r2SCAN predicts that Ge_B in a sheet of BN (1 in 16) has a substitution energy of 4.90 eV.
WC predicts that neutral V_Al (next to 8 Al, 1 Nb and 3 Ta) in TaNbAl6 in C2/m, monoclinic (24-atom cell) has a density of states within about 0.4 eV of the Fermi level of 0.381 states/eV per atom.
PET-OMat-S (machine-learned potential) predicts that ZrTiInC in P-6m2 has an elastic constant C44 of 65.19 GPa.
PET-MAD-S 1.6 (machine-learned potential) predicts that a (11-20)-oriented surface of Pb2SSe in P3m1, trigonal (6.3 Å film) has a surface energy of 0.46 J/m².
PBEsol gives the (100) surface of ZrGeO4 in I-4m2 (3.9 Å film) an ionization potential of 7.66 eV.
vdW-DF-C09 predicts that NbWSe2Te2 in P-6m2, hexagonal (remark: doubtful) has a density of states within about 0.4 eV of the Fermi level of 0.478 states/eV per atom.
PBE gives TiTaO4 in Cmmm, orthorhombic a volume of 11.5 Å³ per atom.
PBE gives the (10-10) surface of wurtzite InP in P63mc (3.6 Å film) a mean distance to the nearest neighbour of 2.516 Å, a distance between the film's outermost nuclei of 1.842 Å and a shortest distance between two atoms of 2.516 Å.
HSE06 predicts that P_O (site 1 of 9) in La5YO9 in Cm, monoclinic (1 in 18) has a theoretical widest gap near the Fermi level of 2.386 eV, a theoretical gap between filled and empty levels of 1.308 eV, a net spin moment of the cell of 1 μB and a largest spin moment on one atom of 0.480 μB.
BLYP gives a (010)-oriented surface of WMoSi4 in Cmmm, orthorhombic (15.6 Å film) a work function of 4.12 eV.
PBEsol gives a (11-20)-oriented surface of HfNbCN in R3m, rhombohedral (4.8 Å film) a work function of 3.76 eV.
LDA predicts that HfZr2TiO8 in I-4, tetragonal has a density of 7.025 g/cm³, a mean distance to the nearest neighbour of 1.963 Å, a lattice constant a of 4.976 Å, a lattice constant c of 10.25 Å, a mean distance from Hf to its 4 nearest neighbours of 2.022 Å and a mean distance from Zr to its 4 nearest neighbours of 2.107 Å.
SevenNet-0 (machine-learned potential) predicts that ZnSnO3 in C2/m, monoclinic has a volume of 12.7 Å³ per atom.
r2SCAN gives Fe_Pt (next to 2 S and 2 Te) in PdPt3S3Te in Pm, monoclinic (8.33% Fe) (remark: doubtful: the moment doesn't fit the electron count, so bands are partly filled on this k-mesh) a net spin moment of the cell of 3.874 μB and a largest spin moment on one atom of 2.911 μB.
r2SCAN predicts that a (110)-oriented surface of TiNbCu4 in Amm2, orthorhombic (5.7 Å film) has a density of states within about 0.2 eV of the Fermi level of 0.622 states/eV per atom.
PET-OMat-S (machine-learned potential) predicts that PtNiAl2 in Pmn21, orthorhombic has a volume of 14.0 Å³ per atom.
MACE-MPA-0 (machine-learned potential) predicts that Hf2O2STe in P21 has a formation energy of -2.31 eV per atom.
PET-OMat-S+D3(BJ) (machine-learned potential) predicts that Lu3Pt2NiBi3 in Imm2, orthorhombic has a bulk modulus of 102 GPa.
PBE predicts that a (001)-oriented surface of C49 HfSi2 (7.3 Å film) has a work function of 4.30 eV. When HfSi2 (Cmcm) is measured, the work function is 4.51 eV (298 K).
revPBE predicts that HfZrTi2O8 in C222, orthorhombic (remark: doubtful: it includes the strain energy of another functional's geometry) has an energy of mixing from HfTiO4 and ZrTiO4 in the I-4m2 structure of 0.421 meV/atom.
r2SCAN+D4 predicts that a (11-20)-oriented surface of delafossite CuGaO2 (4.5 Å film) has an electron affinity of 3.83 eV.
PET-OMat-S (machine-learned potential) gives In5NP2As2 in R3m, rhombohedral a volume of 25.5 Å³ per atom.
LDA predicts that AuAl in P21/m, monoclinic (remark: doubtful: it includes the strain energy of another functional's geometry) has a formation energy of -0.46 eV per atom. Experiment gives AuAl (β) a formation enthalpy of -77.4 kJ/mol.
PBEsol predicts that HfNbC2 in R-3m has a formation energy of -0.84 eV per atom.
PET-MAD-S 1.6 (machine-learned potential) gives Cl_Br in RuBr3 in P63/mcm, hexagonal (1 in 18) (remark: doubtful: it includes the strain energy of another functional's geometry) a substitution energy of -0.28 eV.
optB88-vdW gives the (11-20) surface of Si2CGe in P3m1 (5.2 Å film) (remark: doubtful: it includes the strain energy of another functional's geometry) a surface energy of 0.74 J/m².
AM05 predicts that Au_Co in Co2Ag in P-3m1, trigonal (5.56% Au) has a density of states within about 0.4 eV of the Fermi level of 0.922 states/eV per atom, a spin polarisation near the Fermi level of -64.02 %, a net spin moment of the cell of 29.07 μB and a largest spin moment on one atom of 1.745 μB.
r2SCAN gives the (100) surface of O'3-NaNiO2 in C2/m (10.1 Å film) an ionization potential of 5.84 eV.
HSEsol gives a 2D slab of PbGeAs2 in Cm, monoclinic (2 layers) a theoretical smallest direct gap of 0.691 eV.
r2SCAN gives Mg6GaSb in Pmm2 a lattice constant a of 5.053 Å, a lattice constant b of 6.207 Å and a lattice constant c of 5.505 Å.
r2SCAN predicts that LiPd2Sn in Fm-3m has a density of states within about 0.4 eV of the Fermi level of 0.381 states/eV per atom.
PBE gives a (100)-oriented surface of MgZnO2 in Cmmm, orthorhombic (11.8 Å film) a surface energy of 2.69 J/m².